Within rev-vdW-DF2, the band of the symmetric N-H stretch of NH2 bonded to Si (one mode per cell) at the reacting site after the step N-H* + SiMe3(NMe2) → N-SiMe3* + HNMe2 on Si(100)-(2×1), with one NH2 and one H on each dimer, and every NH2 on the same side of the row (1.2 nm² cell) (remark: the product may have lower forms) is found to have a harmonic wavenumber of 3353 cm-1.
Within r²SCAN+rVV10, the band of the symmetric C-H stretch of CH3 bonded to C (3 modes per cell) at the reacting site after the step O-H* + Hf(NEtMe)4 → O-Hf(NEtMe)3* + HNEtMe on α-cristobalite SiO2(101) surface with 4.9 single silanol groups per nm² (A_cell = 1.6 nm²) (remark: such values missed their lab check in r2SCAN+rVV10; the product may have lower forms) is found to have a harmonic wavenumber (intensity-weighted mean) of 3012 cm-1, an anharmonic wavenumber (Morse estimate) of 2882 cm-1 and a harmonic wavenumber with D in place of H of 2164 cm-1.
A nearest-neighbor F(O)–V(Hf) pair in HfSiO4 (I41/amd, no. 141) (charge -3, Cs symmetry, local vibrational mode: the only one, mainly a stretch of Si-F, in a phonon gap) was studied in PBEsol at r²SCAN's lattice (remark: its lab check passed, but had no case like this), where its harmonic wavenumber equals 806 cm-1.
N(O) in monoclinic Ga2O3 (charge +2, at a 3-fold site of O, C1 symmetry, local vibrational mode: the only one, mainly a stretch of O-N) was studied in PBEsol at r²SCAN's lattice (remark: its lab check passed, but had no case like this), where its harmonic wavenumber equals 1105 cm-1.
Within r²SCAN, Si on Al's site next to interstitial H in alpha-Al2O3 (R-3c) (charge 0, C1 symmetry, local vibrational mode: the 3rd highest of 3, a bend or wag of H across its bond to Si) (remark: the structure may be metastable in r2SCAN) is found to have a harmonic wavenumber of 1174 cm-1, a harmonic wavenumber (D in place of the defect's H) of 905 cm-1 and a harmonic wavenumber (³⁰Si in place of ²⁸Si at the defect's Si) of 1174 cm-1.
Within GGA-PBEsol, the band of the C-H stretch of CH3 bonded to N (mixed with the symmetric C-H stretch of CH2 bonded to C and N; the 4th highest in wavenumber of 4 such; 2 modes per cell) at the reacting site after the step N-H* + Hf(NEtMe)4 → N-Hf(NEtMe)3* + HNEtMe on β-Si3N4(0001) with NH2 and NH coverages of 6.0 and 6.0 nm⁻² (A_cell = 1.5 nm²) (remark: such values missed their lab check in r2SCAN+rVV10; the product may have lower forms) is found to have a harmonic wavenumber (intensity-weighted mean) of 2833 cm-1.
Within r²SCAN, B(Ga) in GaN (charge 0, C3v symmetry, local vibrational mode: the 3rd highest of 4, 2-fold degenerate, in a phonon gap) (remark: its lab check passed, but had no case like this) is found to have a harmonic wavenumber of 457 cm-1 and a harmonic wavenumber (¹⁰B in place of ¹¹B at the defect's B) of 461 cm-1.
Within r²SCAN+rVV10, the band of the scissor of NH2 bonded to Al (the higher in wavenumber of 2 such; 2 modes per cell) on (0001) surface of AlN with three quarters of the outermost aluminum atoms bonded to NH2 and the remainder to NH3 (A_cell = 1.0 nm²) (remark: the slab has an unscreened polarization field) is found to have a harmonic wavenumber (intensity-weighted mean) of 1585 cm-1 and a harmonic wavenumber with D in place of H of 1160 cm-1.